DFT results

Within ωB97M-V//r²SCAN+rVV10, the reaction La* + PMe3(g) → La(PMe3)* at a top La atom (originally bonded to 8 Cl) on LaCl3 (10-10) (1.96 nm² surface cell) (remark: not checked against measurements) is found to have a reaction energy of the ligand's uptake of -1.35 eV.

Within PBE0-D3(BJ)/SMD//B3LYP-D4, the breaking of the Ge-O bond in a cluster model of GeO2, Ge(OH)3-OGe(OH)3, on reaction with HBr in the aqueous phase (3 extra explicit H2O, [preassociated etchant] = 1 M, associative mechanism) (remark: this method missed its lab check; the change with temperature is unreliable) is found to have a log10 of the Eyring rate per bond in s⁻¹ (80 °C, 1 mol/L of preassociated etchant) of 5.4.

an extra K atom in amorphous GeO2 (charge +1, Fermi level at mid-gap, mean over cells' lowest sites) was studied in PBEsol on r²SCAN geometries (remark: not checked against measurements; a learned potential made the glass), where its solution energy (against bulk K) equals -3.71 eV and its solution energy (against a free K atom) equals -4.64 eV.

Within LAK on r²SCAN geometries, an O vacancy (charge +1; the missing O was bonded to 1 Ga and 2 Zn; nearest metals Ga at 1.7 Å, Zn at 1.9 Å, Zn at 2.3 Å, Zn at 3.3 Å and Zn at 3.6 Å) in Ga-Zn-O in the amorphous phase (Ga:Zn at. ratio 1:5) (remark: not checked against measurements; a learned potential made the glass; the structure isn't a minimum in HSE06; this form is never the stable one in HSE06) is found to have a standard deviation of the whole ESR pattern from In, Ga and H hyperfine splittings of 70.8 mT, a standard deviation of the whole ESR pattern from In, Ga and H hyperfine splittings (without the nucleus that adds most) of 0.6 mT and a participation ratio of the spin (as a share of a cell of about 150 atoms) of 0.048.

An O atom (bonded to H and C) of gaseous 2,2,2-trifluoroethanol (CF3CH2OH) (molecule in vacuo) was studied in HSE06 ΔSCF on r²SCAN+rVV10 geometries, where its core-level O 1s binding energy (from the vacuum level, calibrated to one measured line) equals 539.89 eV and its core-level O 1s binding-energy shift (relative to O bonded to 2 H in gaseous H2O) equals -0.01 eV.

The reaction Ga* + 3 F* + 2 HCl(g) → Ga vacancy + GaFCl2(g) + 2 HF(g) at a top Ga atom (originally bonded to 6 F) on hexacoordinate site on the (01-12) face of GaF3 (2.01 nm² surface cell) was studied in ωB97M-V//r²SCAN+rVV10 (remark: r2SCAN+rVV10 missed its lab check on which materials etch), where its overall reaction energy per atom removed equals 3.57 eV.

A nearest-neighbor Vac_Zn–Vac_Zn pair in InGaZnO4 (space group P2/m) (Ga and Zn ordered in rows, charge -1, spin 1/2, about C1 symmetry, nucleus: Ga with 4 O at 1.83 to 1.88 Å, 3.96 Å from the atom with the most spin) was studied in r²SCAN on HSE06 geometries (remark: the isotropic part lacks core polarization; in a test radical the isotropic part was over 25% off the all-electron value), where its isotropic ⁶⁹Ga hyperfine coupling a equals 0.67 MHz and its axial ⁶⁹Ga hyperfine coupling b (A∥ = a + 2b) equals 0.48 MHz.

SiClF* dissociation to SiF* and Cl* on NiSi(010) with mixed Ni/Si termination (indexed with b < a < c) was studied in harmonic transition-state theory on r²SCAN+rVV10//rev-vdW-DF2 (remark: the same calculation in rev-vdW-DF2 missed its lab check on barriers; the surface itself rearranges), where its log10 of the forward rate constant in s⁻¹ (200 °C) equals 7.1, its log10 of the forward rate constant in s⁻¹ (300 °C) equals 8.1, its log10 of the forward rate constant in s⁻¹ (400 °C) equals 8.7 and its log10 of the backward rate constant in s⁻¹ (300 °C, per site at unit coverages) equals 5.2.

One Xe atom in organosilicate glass (SiCOH) with one methyl group to three Si (modelled as Si30C10O55H30) (at one cell's lowest site, centred 3.25 Å from the nearest atom of the undisturbed glass, closest contact Xe to H 3.30 Å) was studied in PBE0-D3(BJ) on r²SCAN+rVV10 geometries (remark: not checked against measurements; the glass is a bond-switching model), where its solution energy (from the free gas, negative if bound) equals -0.39 eV.

Within a collision-limit estimate on ωB97M(2)//PBE0-D3(BJ), the gas-phase reaction AuMe3(OH2) → AuMe3 + H2O (remark: not checked against measurements) is found to have a log10 of an upper bound on the high-pressure rate constant in s⁻¹ (200 °C) of 9.8, a log10 of an upper bound on the high-pressure rate constant in s⁻¹ (300 °C) of 11.0 and a log10 of an upper bound on the high-pressure rate constant in s⁻¹ (400 °C) of 11.8.

Al on Ga's site next to interstitial H in wurtzite GaN (space group P63mc) (charge -1, Cs symmetry, local vibrational mode: the 2nd highest of 6) was studied in HSE06 at r²SCAN's lattice, where its harmonic wavenumber equals 1483 cm-1.

Within DFT (r2SCAN), Fe interstitial at the perfect screw dislocation in Si (space group Fd-3m) (Burgers vector 1/2⟨110⟩, line along ⟨110⟩, core structure: glide set, reconstructed with a double period, one defect per 15.4 Å of line) (remark: this method missed its lab check) is found to have a binding energy to the dislocation (positive if they attract, Fermi level 0.21 eV above the valence band) of 0.54 eV and a binding energy to the dislocation (positive if they attract, Fermi level 0.57 eV above the valence band) of 0.54 eV.

Within r²SCAN-D4//ωB97X-D3(BJ), the gas-phase dissociation GaCl2(OiPr) → GaCl(OiPr) + Cl (remark: not checked against measurements) is found to have a bond dissociation energy at 0 K of 4.14 eV.

Within HSE06 on r²SCAN geometries, an In atom (bonded to 6 O; to 5 O without the defect; 2.75 Å from the defect) at an O vacancy holding two H (charge +2; as one H on metal and a hydroxyl; the missing O was bonded to 2 In and 1 Ga; nearest metals Ga at 1.9 Å, In at 2.3 Å, In at 2.3 Å, Ga at 3.6 Å and In at 3.7 Å) in In-Ga-O in the amorphous phase (In:Ga at. ratio 1:1) (remark: such values missed their lab check, which had only other elements; a learned potential made the glass) is found to have a quadrupole coupling C_Q of ¹¹⁵In of 336 MHz.

An O atom (bonded to 2 In and 2 Zn; 3.29 Å from the defect) at an O vacancy (charge 0; the missing O was bonded to 3 In; nearest metals In at 1.5 Å, In at 1.9 Å, In at 2.9 Å, In at 3.5 Å and In at 3.7 Å) in amorphous 4:1:1 indium-gallium-zinc oxide was studied in LAK on r²SCAN geometries (remark: such values missed their lab check; a learned potential made the glass; the structure isn't a minimum in HSE06), where its quadrupole coupling C_Q of ¹⁷O equals 1.26 MHz.

Within rev-vdW-DF2, the reaction ZrI4* + H* → ZrI3* + HI* on Si-terminated ZrSi2(021) (axes c < a < b) (remark: this method puts whole depositions too far uphill) is found to have a reaction energy (each species adsorbed separately) of 1.02 eV.

The reaction Hf(OiPr)4 → C12H27HfO4* + H* (by C-H scission, with the H going to the surface's N; Hf(OiPr)4 = tetraisopropoxohafnium) on clean TiN(100) (1.78 nm² supercell) was studied in optB88-vdW//r²SCAN+rVV10 (remark: r2SCAN+rVV10 missed its lab check on barriers), where its activation barrier (from the adsorbed state) equals 1.36 eV and its transition-state energy (relative to the separated reactants) equals -2.48 eV.

Within CCSD(T)//ωB97X-D3(BJ), the gas-phase dissociative electron attachment e⁻ + CH2NHMe → CH3NHCH + H⁻ (parent molecule: methylaminomethyl radical) (remark: not checked against measurements) is found to have a thermochemical threshold energy at 0 K of 2.24 eV.

The etch step (*O)2SiF2 + FNO(g) → (*O)SiF3 + *ONO (FNO breaking the Si-O back bond) on amorphous SiO2 with 4.1 F per nm² (at the Si that starts bonded to F at 1.56, F at 1.58, O at 1.60 and O at 1.61 Å, whose 1.61 Å bond breaks, 1.45 nm² cell) was studied in RPBE//r²SCAN+rVV10 (remark: r2SCAN+rVV10 missed its lab check on barriers; a lower path may exist; one patch of a glass that a learned potential made; one site of one small amorphous model; the surface is metastable, as it has a lower form), where its activation barrier (from the adsorbed state) equals 0.59 eV, its transition-state energy (relative to the separated reactants) equals 0.76 eV, its reverse barrier equals 0.28 eV and its overall barrier (largest rise from any state to a later one) equals 0.76 eV.

Within RPBE//rev-vdW-DF2, IrF on the (211) surface of iridium precovered with 7.3 CO species per nm² (surface cell area 1.09 nm²) (remark: the same calculation in rev-vdW-DF2 missed its lab check on clean surfaces; the layer rearranges into a higher form than its reference, and a lower one may exist; the layer has a lower arrangement that the search missed) is found to have a formation energy (against Ir(s), HF(g) and H2(g)) of 0.70 eV and a change in adsorption energy from the clean surface (positive if weaker) of 0.86 eV.

Within transition-state theory on r²SCAN+rVV10, the reaction C4H10O3P* + H2O → BuPO3H2 + OH* at a full inhibitor layer of butylphosphonic acid (bound by BuPO3H2 + OH* → PC4H10O3* + H2O; 3.3 per nm²) on a-HfO2 slab with 6.7 surface OH per nm² (in-plane cell area 1.19 nm², pressure of the gas 10 Pa) (remark: this method missed its lab check on layers' densities and losses; includes a rearrangement of the surface; one patch of a glass that a learned potential made; the loss may only thin the layer; the saddle may be that of another motion) is found to have a log10 of the net rate per site in s⁻¹, ignoring competing reactions (150 °C) of -16.1, a log10 of the net rate per site in s⁻¹, ignoring competing reactions (250 °C) of -11.2, a log10 of the net rate per site in s⁻¹, ignoring competing reactions (350 °C) of -7.9 and a log10 of the net rate per site in s⁻¹, ignoring competing reactions (450 °C) of -5.6.

Within r²SCAN+rVV10, scandium-doped ZrO2, antipolar orthorhombic phase (Pbca), 6.25% of cation sites doped, 1.56% of oxygen sites vacant as compensation (in-plane cell vectors of the polar phase's (001) plane scaled by -1% biaxial strain, own orientation of lowest energy, one special quasi-random Zr30Sc2O63 cell) is found to have a volume per cation site of 33.38 Å³ and a mean in-plane stress (positive if tensile) of -3.1 GPa.

Within TASK, interstitial hydrogen near the interface of SiO2 with Si0.75Ge0.25(001) pseudomorphically strained to Si (d = 0.4 Å from interface 1 into a-SiO2, bonding: 1 Si (q = +1), 1 Si (q = -1)) (remark: one site in one model; includes a wider rearrangement of the stack; the same calculation in HSE06 missed its lab check) is found to have a transition level above valence band of Si0.75Ge0.25 (+1/-1) of 0.58 eV.

Within PBEsol ΔSCF on r²SCAN+rVV10 geometries, an N atom (in C2H6N; bonded to 2 C, and to 2 Ru of the surface) of the adsorbed product of the step Ti(NMe2)4 → Ti(NMe2)3* + NMe2* on pristine Ru(0001) (adsorption density 0.99 nm⁻²) (remark: not checked against measurements; the product may have lower forms) is found to have a core-level N 1s binding-energy shift (relative to N bonded to 2 C and Ti in gaseous Ti(NMe2)4, after adding the adsorbate-free surface's work function) of 0.83 eV.